First-principles data

PET-OMat-S (machine-learned potential) predicts that Ta4WV (P4/mmm) has a heat of formation of -0.02 eV per atom.